First-principles data

DD-r²SCAN run on 4H-SiC (space group P63mc), Ti on Si's site next to interstitial H, on the quasi-cubic site of Si, net spin 0 μB at charge +1 and 1 μB at charge 0 (remark: one charge is never the lowest (negative U); other motions may carry the capture; one vibration describes it poorly; such barriers missed their lab check, and real ones can be far lower) finished: nonradiative hole capture barrier in the Marcus approximation, charge state 0 before capture = 0.97 eV